Calculated properties

## monoclinic zirconium oxide, F_i–Ga_Zr complex, charge -1, spin 1/2, about C1 symmetry, nucleus: Zr with 7 O at 2.09 to 2.29 Å and 1 F at 2.15 Å, 2.22 Å from the atom with the most spin
PBEsol on HSE06 geometries results
remark: this charge is never the stable one
quadrupole interaction constant eQV_zz/h for zirconium-91: -26.9 MHz
atomic spin population (Voronoi partitioning): -0.010 electrons

## W substituting for Al at the (211) twin boundary of θ-CuAl2, 2.71 solute atoms/nm²
LAK + Landauer transport results
remark: the same calculation in r2SCAN missed its lab check on pure metals' clean boundaries; may include another fault beside the boundary; may not be converged
impurity-induced excess boundary resistance (resistance × area): 0.334 fΩ m²
areal resistance: 1.28 fΩ m²
mean reflection coefficient for electrons: 54.5 %
specific Landauer conductance (per unit area): 0.4248 ×10¹⁵ S/m²

## IrAl in No. 221, point defect Co_Ir
RPBE on r2SCAN geometries results
remark: not checked against measurements; may not be converged with the cell's size
dissolution energy of Co with elemental bulk Co and Ir as reference states: 0.48 eV

## a shorted capacitor of wurtzite Al0.67Sc0.33N (0001) between Ir(111) electrodes, 8 cation planes thick, ordered alloy with zigzag chains of the rarer cation, fcc Ir strained to fit the film, abrupt single-domain model, polarized from bottom to top, with one N vacancy in the outermost layer at the top interface, one per 55 Å², neutral cell
PBEsol with a finer k-mesh on r2SCAN+rVV10 geometries results
remark: not checked against measurements
uncorrected vacancy formation energy referenced to N2 at 0 K: 2.00 eV

## aqueous cleavage of the Ti-N bond of Ti(NH2)3-NHTi(NH2)3 (a cluster model of a nitrogen-rich nitride of Ti) by acid hydrolysis with H3O⁺, 3 extra explicit H2O, [etchant] = 1 M, hydrolysis pathway
B3LYP-D4/C-PCM results
remark: this method missed its lab check; the metal has fewer neighbors than in many solids, so may react far more easily than its film; the metal may hold too few waters; ωB97M-V's barriers on metals are below measured ones; forms with a further bridge, which can be much lower, were left out
G(top) − G(bottom) at 25 °C for the two points that set the ωB97M-V barrier: 24.9 kJ mol⁻¹

## Mg diffusion along the coincidence interface of Cu(001) with TiN(001), commensurate 13:9 interface supercell, rotated 33.7°, TiN strained 1.5%/1.5%
r2SCAN results
remark: this method missed its lab check; an idealized interface
activation energy for diffusion along [110] (including any defect formation energy): 1.31 eV
activation energy for diffusion along [-110] (including any defect formation energy): 1.31 eV
activation energy in the easiest direction minus the bulk value: -0.47 eV
lowest grain-boundary diffusion activation energy relative to bulk, including the segregation energy: -1.18 eV

## α-cristobalite SiO2(101) with 4.9 single silanols per nm², surface O atom (bonded to H and Si, and to Mn of the adsorbate; donating an H bond to O; 0.1 Å above the adsorbate-free surface's top heavy atom) beside the adsorbed product of the step O-Mn(EtCp)* + HCOOH → O-Mn(O2CH)* + EtCpH (earlier: Mn(EtCp)2 binds at O-H and loses EtCp as EtCpH), coverage 0.61 per nm²
PBEsol ΔSCF on r2SCAN+rVV10 geometries results
remark: its lab check passed, but had no case like this; the product may have lower forms
O 1s binding energy (referenced to the vacuum level of the adsorbate-free surface, calibrated to one measured line): 537.86 eV
O 1s binding energy shift relative to the substrate peak: -0.08 eV

## a single Co adatom on Ta(110) with Ge in a quarter of its top layer
RPBE results
remark: not checked against measurements; a lower route may have been missed; a lower site may have been missed; the adatom is metastable, as it's lower once it enters or rearranges the surface; it may sink or react before it hops; probably depends on the cell's size; the clean slab's structure differs between functionals; the added element's arrangement is assumed
ΔE_hop, easy direction: 0.843 eV

## Si(100)-(2×1), with one H on each dimer atom, reaction Si-H* + Ta(NtBu)(NEt2)3 → Si-Ta(NtBu)(NEt2)2* + HNEt2 (ligand exchange on a hydrogen-ended surface), 1.18 nm² cell
r2SCAN+rVV10 results
remark: crowded by its periodic images
TS bond length of the new H-N bond: 1.31 Å
TS bond length of the new Ta-Si bond: 4.42 Å
saddle-point distance R(Si···H) of the bond broken in the reaction: 1.86 Å
saddle-point distance R(Ta···N) of the bond broken in the reaction: 2.13 Å
lower bound on the magnitude of the TS imaginary frequency: 946 cm-1

## nickel monosilicide in No. 62, I_i migration, I kicks out a host Si in its rest configuration, highest-energy saddle point for 3D diffusion, 2×Ni and 5×Si around I, displaced host Ni and Si
r2SCAN results
remark: rough, from a coarse k-mesh
V_rel: 39.4 Å3

## amorphous Ga-Zn oxide (Ga:Zn = 5:1), Ga atom (neighbours O at 1.83, 1.94, 1.98 and 2.20 Å; H at 1.55 Å; nearest metal Ga at 3.00 Å; 1.55 Å from the defect) at interstitial H (charge -1; as H on metal; nearest metals Ga at 1.5 Å, Ga at 2.4 Å, Ga at 2.6 Å, Ga at 3.0 Å and Ga at 3.1 Å)
LAK ΔSCF on r2SCAN geometries results
remark: not checked against measurements; a learned potential made the glass; usually not the lowest form at this charge; without the cell's charged background, about 0.2 eV higher per unit of positive charge
Ga 2p core-level shift (CLS) from the mean Ga binding energy in the pristine film: -0.76 eV

## B1 CaO with 1 substitutional Mg on the Ca sublattice per 16-formula-unit supercell, stress-free, space group Im-3m, pseudocubic axes a ≤ b ≤ c
PBEsol on r2SCAN+rVV10 geometries results
remark: not checked against measurements
average Born effective charge of O along the a axis: -2.34 e
average Born dynamical charge of O along b: -2.34 e
average c-axis Born charge of oxygen: -2.34 e